At the rev-vdW-DF2 level, an ordered monolayer of the thiol C11H24S (R-SH → RS* + ½ H2, R = undecyl) on bare Cu(111) (3.64 molecules per nm², 1 per cell) (remark: this kind of calculation missed its lab check; without the metal adatoms that real thiolates bind) shows a monolayer thickness (from the uncoated surface's top atom to the molecules', not counting H) of 10.4 Å.

According to rev-vdW-DF2, an ordered monolayer of the thiol C12H26S (R-SH → RS* + H*, R = dodecyl, H* on a surface anion) on bare α-Al2O3(0001) (3.41 molecules per nm², 2 per cell) (remark: this kind of calculation missed its lab check) has a monolayer thickness (from the uncoated surface's top atom to the molecules', not counting H) of 11.7 Å.

At the rev-vdW-DF2 level, an ordered monolayer of the carboxylic acid C11H5F17O2 (R-COOH → RCOO* + ½ H2, R = 1H,1H,2H,2H-perfluorodecyl) on bare TiN(100) (2.8 molecules per nm², 1 per cell) (remark: this kind of calculation missed its lab check) shows a monolayer thickness (from the uncoated surface's top atom to the molecules', not counting H) of 13.1 Å.

At the rev-vdW-DF2 level, an ordered monolayer of the thiol C11H24S (R-SH → RS* + ½ H2, R = undecyl) on bare W(110) substrate (surface density 3.54 molecules per nm², 1 in each cell) (remark: this kind of calculation missed its lab check) shows a monolayer thickness (from the uncoated surface's top atom to the molecules', not counting H) of 11.4 Å.

According to rev-vdW-DF2, an ordered monolayer of the amine C8H19N (R-NH2 → RNH2*, R = octyl) on bare Mo(110) substrate (surface density 3.58 molecules per nm², 1 in each cell) (remark: this kind of calculation missed its lab check) has a monolayer thickness (from the uncoated surface's top atom to the molecules', not counting H) of 8.5 Å.

According to rev-vdW-DF2, an ordered monolayer of the carboxylic acid C9H18O2 (R-COOH → RCOO* + ½ H2, R = octyl) on bare Ru(0001) (4.54 molecules per nm², 2 per cell) (remark: this kind of calculation missed its lab check) has a monolayer thickness (from the uncoated surface's top atom to the molecules', not counting H) of 10.7 Å.

At the rev-vdW-DF2 level, an ordered monolayer of the silanetriol C6H8O3Si (O-H* + R-Si(OH)3 → O-Si(OH)2R* + H2O, R = phenyl) on β-Si3N4(0001) with 6.0 OH and 6.0 NH per nm² (4 molecules per nm², 2 per cell) (remark: this kind of calculation missed its lab check; the silanes aren't cross-linked) shows a monolayer thickness (from the uncoated surface's top atom to the molecules', not counting H) of 5.5 Å.

According to rev-vdW-DF2, an ordered monolayer of the thiol C10H5F17S (R-SH → RS* + H*, R = 1H,1H,2H,2H-perfluorodecyl, H* on a surface anion) on bare anatase TiO2(101) (3.45 molecules per nm², 2 per cell) (remark: this kind of calculation missed its lab check; protons moved, so the layer isn't quite the equation's product) has a monolayer thickness (from the uncoated surface's top atom to the molecules', not counting H) of 13.8 Å.

According to rev-vdW-DF2, an ordered monolayer of the phosphonic acid C2H7O3P (R-PO(OH)2 → RPO3H* + ½ H2, R = ethyl) on bare Co(0001) substrate (surface density 3.17 molecules per nm², 1 in each cell) (remark: this kind of calculation missed its lab check) has a monolayer thickness (from the uncoated surface's top atom to the molecules', not counting H) of 4.4 Å.

At the rev-vdW-DF2 level, an ordered monolayer of the amine C8H19N (R-NH2 → RNH2*, R = octyl) on (-111) face of bare monoclinic HfO2 (surface density 4.58 molecules per nm², 2 in each cell) (remark: this kind of calculation missed its lab check) shows a monolayer thickness (from the uncoated surface's top atom to the molecules', not counting H) of 9.5 Å.

According to rev-vdW-DF2, an ordered monolayer of the alcohol C4H10O (R-OH → RO* + H*, R = butyl, H* on a surface anion) on bare monoclinic WO3(001) (3.69 molecules per nm², 2 per cell) (remark: this kind of calculation missed its lab check; protons moved, so the layer isn't quite the equation's product) has a monolayer thickness (from the uncoated surface's top atom to the molecules', not counting H) of 3.4 Å.

According to rev-vdW-DF2, an ordered monolayer of the phosphonic acid C8H19O3P (R-PO(OH)2 → RPO3H* + ½ H2, R = octyl) on bare Ir(111) substrate (surface density 5.24 molecules per nm², 1 in each cell) (remark: this kind of calculation missed its lab check) has a monolayer thickness (from the uncoated surface's top atom to the molecules', not counting H) of 12.8 Å.

According to rev-vdW-DF2, an ordered monolayer of the thiol C10H5F17S (R-SH → RS* + ½ H2, R = 1H,1H,2H,2H-perfluorodecyl) on bare Ta(110) substrate (surface density 3.72 molecules per nm², 2 in each cell) (remark: this kind of calculation missed its lab check) has a monolayer thickness (from the uncoated surface's top atom to the molecules', not counting H) of 15.1 Å.

At the rev-vdW-DF2 level, an ordered monolayer of the thiol C18H38S (R-SH → RS* + H*, R = octadecyl, H* on a surface anion) on (-111) face of bare monoclinic ZrO2 (surface density 4.51 molecules per nm², 2 in each cell) (remark: this kind of calculation missed its lab check; protons moved, so the layer isn't quite the equation's product) shows a monolayer thickness (from the uncoated surface's top atom to the molecules', not counting H) of 18.9 Å.

At the rev-vdW-DF2 level, an ordered monolayer of the phosphonic acid C10H6F17O3P (R-PO(OH)2 → RPO3H* + ½ H2, R = 1H,1H,2H,2H-perfluorodecyl) on bare Au(111) substrate (surface density 2.75 molecules per nm², 1 in each cell) (remark: this kind of calculation missed its lab check; without the herringbone reconstruction) shows a monolayer thickness (from the uncoated surface's top atom to the molecules', not counting H) of 13.2 Å.

At the rev-vdW-DF2 level, an ordered monolayer of the alcohol C4H10O (R-OH → RO* + H*, R = butyl, H* on a surface anion) on clean Cu2O(111) surface (surface density 4.84 molecules per nm², 3 in each cell) (remark: this kind of calculation missed its lab check; a non-stoichiometric surface may be more stable; not every molecule is bonded to the surface; protons moved, so the layer isn't quite the equation's product; includes a rearrangement of the surface) shows a monolayer thickness (from the uncoated surface's top atom to the molecules', not counting H) of 5.6 Å.

At the rev-vdW-DF2 level, an ordered monolayer of the phosphonic acid C4H11O3P (R-PO(OH)2 → RPO3H* + ½ H2, R = butyl) on bare Ag(111) (3.47 molecules per nm², 1 per cell) (remark: this kind of calculation missed its lab check) shows a monolayer thickness (from the uncoated surface's top atom to the molecules', not counting H) of 5.8 Å.

At the rev-vdW-DF2 level, an ordered monolayer of the silanetriol C2H8O3Si (O-H* + R-Si(OH)3 → O-Si(OH)2R* + H2O, R = ethyl) on silanol-terminated (101) alpha-cristobalite SiO2 with 4.9 Q³ Si-OH sites per nm² (surface density 4.9 molecules per nm², 2 in each cell) (remark: this kind of calculation missed its lab check; the silanes aren't cross-linked) shows a monolayer thickness (from the uncoated surface's top atom to the molecules', not counting H) of 4.1 Å.